According to GGA-PBE, the (001) surface of VO2(B) (18.5 Å film) has a work function Φ of 4.72 eV. As measured, VO2 (P21/c) has a work function of 4.81 eV.

According to PET-OMat-S+D3(BJ) (machine-learned potential), In6Te3Se2S in Cm has a shear modulus (VRH average) of 12.23 GPa, a VRH-averaged elastic modulus E of 31.79 GPa and a Poisson's ratio (Voigt–Reuss–Hill average) of 0.300.

At the PBEsol+D3(BJ) level, the neutral point defect V_Cd in orthorhombic CdP2 (24-atom cell) (remark: doubtful) shows a total spin magnetic moment of the cell of 0.143 Bohr magnetons and a maximum spin magnetic moment on a single atom of 0.018 Bohr magnetons.

According to r²SCAN, the (100) surface of tetragonal Fe2As (7.3 Å film) has a DOS within ~0.2 eV of E_F of 0.699 states/eV per atom, a DOS spin polarization near E_F of -29.85 % and a maximum spin magnetic moment on a single atom of 2.968 Bohr magnetons.

According to DFT-LDA, a neutral Hg-on-Zn antisite (site 3 of 3) in MgHgZn3S5 in Cm (30-atom cell, from the pure elements) (remark: doubtful: it includes the strain energy of another functional's geometry) has a defect formation enthalpy ΔH_f of 1.08 eV.

According to GGA-PBEsol, the neutral point defect V_N (site 1 of 3) in In2Ga3N5 in #5 (30-atom cell, from the pure elements) has a defect formation enthalpy ΔH_f of 2.88 eV.

According to r²SCAN, the (010) surface of Pb4SnS5 in #71 (5.8 Å film) has an ionization energy of 4.43 eV.

According to HSE06@PBE, a thin (110)-oriented layer of ZrSnS4 (about 8 Å thick ({100} on the underlying cubic axes), with Te for the outermost S) has an ionization energy of 6.06 eV.

According to DFT-LDA, a nanosheet of Fe2SSe in #99 (1 layer) (remark: doubtful: it includes the strain energy of another functional's geometry) has a ΔH_f of -0.51 eV atom⁻¹.

According to PBE+D3, the (10-10) surface of AuCuSn2 in P-3m1 (7.3 Å film) has a DOS within ~0.2 eV of E_F of 0.549 states/eV per atom.

According to GGA-PBEsol, the point defect Fe_Co in LaCoO3 in #167 (1 in 8) has a total spin magnetic moment of the cell of 10.2 Bohr magnetons and a maximum spin magnetic moment on a single atom of 2.939 Bohr magnetons.

According to SevenNet-l3i5 (machine-learned potential), Y substituting for Zr in Sr2ZrTiO6 in I4/m (1 in 4) has an energy of substitution of 1.90 eV.